Computed values

oxidation of the Si-Si linkage in Si(SiH3)2(OH)-SiH3 (a molecular model of silicon) in aqueous media with H2O2 as the oxidant, 1 M etchant, +3 explicit H2O, multi-step oxidation by ωB97M-V/SMD//B3LYP-D4 (remark: this method missed its lab check) → relative Gibbs energy of the pre-reactive complex (25 °C, separated reactants as zero) 23.1 kJ mol⁻¹, Gibbs free energy of the intermediate (adduct) relative to the separated reactants at 25 °C 82.6 kJ mol⁻¹, ΔG(TS2) vs. separated reactants (Si–O forming, Si–Si and O–O breaking, 3 H transfers, 25 °C) 103.2 kJ mol⁻¹, product-complex free energy at 25 °C, referenced to the free reactants -497.7 kJ mol⁻¹
amorphous Ga2O3, Ga atom (with a share of the trapped electrons; neighbours O at 1.88, 1.88 and 1.94 Å; nearest metal Ga at 2.46 Å; 1.31 Å from the defect) at an O vacancy holding one H (charge -1; as H on metal; the missing O was bonded to 3 Ga; nearest metals Ga at 1.3 Å, Ga at 1.8 Å, Ga at 2.5 Å, Ga at 3.0 Å and Ga at 3.1 Å) by r²SCAN (remark: not checked against measurements; a learned potential made the glass; metals trap two of the electrons, and in HSE06 such forms are almost never as stable as charge +1; without the cell's charged background, about 0.2 eV higher per unit of positive charge; with the core hole its sign may differ) → initial-state gallium 1s core-electron binding energy minus its mean value in the film without defects 0.31 eV, defect-induced initial-state shift in the Ga 1s binding energy of the same atom 0.48 eV
electron-induced heterolytic dissociation C2F5COF → CF2CFO⁻ + CF3⁺ in the gas phase, parent molecule: pentafluoropropionyl fluoride by B2GP-PLYP-D3(BJ)//ωB97X-D3(BJ) (remark: not checked against measurements) → thermochemical threshold at 0 K 10.52 eV
[Y(NH3)(OH)(H2O)6]2+ in water, dodecahedral ligand environment, total spin 0 by B3LYP-D4/C-PCM with no outer waters → bond length r(O-H) at the H bearing the most positive charge 0.971 Å, zero-point vibrational energy (ZPVE) 507.4 kJ mol⁻¹, coordination number of the Y center 8
the aqueous reaction CH3C(O)OOH + SiF3(CH3) → CH3COOH + SiF3(OCH3), undissociated molecules at 1 mol/L in pure water, no explicit solvent by ωB97M-V/SMD//B3LYP-D4 (remark: checked against only a few measurements) → Δ_rG(25 °C) -309.8 kJ mol⁻¹, electronic energy of reaction -319.3 kJ mol⁻¹
polar orthorhombic (Pca21) ZrO2 with Y on 6.25% of the cation sites and compensating vacancies on 1.56% of the O sites, film orientation (111), biaxial strain +2%, one Zr30Y2O63 SQS, switching path: uniform, via Pbcm, oxygen through the cation planes by r²SCAN+rVV10 (remark: not checked against measurements) → energy barrier for polarization reversal 148.7 meV per formula unit, ΔE between final and initial polarization states, E_final − E_initial, with dopants kept on their original sites -2.3 meV per formula unit, ferroelectric polarization P_s along c, half of the total reversal 2P_s 70.7 μC cm⁻², spontaneous polarization along the film normal 40.2 μC cm⁻²
clean (100)-oriented TiN surface, reaction ZnEt2 → C4H9Zn* + H* (by C-H scission, on the surface's metal atoms; ZnEt2 = diethylzinc), slab cell with a surface area of 1.16 nm² by optB88-vdW//r²SCAN+rVV10 (remark: not checked against measurements) → reaction energy to the adsorbed products, relative to the separated reactants -0.06 eV
isolated Ir(ads) on biaxially strained Co(0001) (ε = −3%, compressive) by r²SCAN+rVV10 (remark: not checked against measurements) → adatom migration barrier for hopping in the most favourable direction 0.008 eV
SrCu2Si2 [I4/mmm], (101) single crystal, transport along [010], fully diffuse surface scattering (p = 0) by r²SCAN + a Boltzmann size-effect model (remark: not checked against measurements; its bulk resistivity comes from a calculation that missed its lab check) → electrical resistivity at T = 295 K for a square cross-section interconnect line with 5 nm width 42.6 uOhm cm, electrical resistivity at T = 295 K for a square cross-section interconnect line with 10 nm width 26.7 uOhm cm, electrical resistivity at T = 295 K for a square cross-section interconnect line with 20 nm width 18.7 uOhm cm
reaction 3 Ir(C2H4)2Cp(g) + 1/2 Si2Cl6(g) + 3 H2(g) → Ir3Si(s) + 3 CpH(g) + 6 C2H4(g) + 3 HCl(g) by ωB97M-V with measured sublimation enthalpies and rev-vdW-DF2's formation energy of the solid (remark: this method missed its lab check) → ΔH_rxn(298 K) 0.93 eV
zinc-blende GaAs [F-43m], Ba on Ga's site, charge -1, Ba relaxed off the site by PBEsol (remark: its small supercell probably lowers the symmetry; from a small supercell, whose images affect the defect strongly) → d(Ba–As) for the 3 closest As neighboring Ba or its starting site 2.98 Å, 4th shortest Ba···As contact distance among As atoms adjacent to Ba or to its initial position 3.01 Å
SiHCl2 adsorbed on Si-terminated C54-TiSi2(111) precovered with 10.3 Cl per nm², 1.36 nm² cell by optB88-vdW//rev-vdW-DF2 (remark: the same calculation in rev-vdW-DF2 missed its lab check on clean surfaces; the surface itself rearranges; the layer rearranges into a higher form than its reference, and a lower one may exist; an adsorbed state may be short-lived; the layer has a lower arrangement that the search missed; may include a further rebuilding of the surface) → formation energy relative to HCl(g), SiH4(g) and H2(g) -1.91 eV, shift in adsorption energy vs. the clean surface (positive if weaker) 0.43 eV